Computed values

formula  symmetry  system  experimental value  method  γ_surf [J m⁻²]
NbV₂  Fd3̄m, #227  (311) face  -  r2SCAN  2.70
Nb  Im3̄m, #229  (211) face  Nb (Im-3m): mean surface energy = 2.21 J/m² (at melting point, in vacuum, zero creep)  r2SCAN  2.53